DFT results

As1 Ni2 O5 (C2/c)
functional: r2SCAN+U
bulk elastic modulus: 113 GPa

lanthanum iron germanide (LaFe2Ge2) (I4/mmm)
functional: GGA-PBEsol
bulk elastic modulus: 122 GPa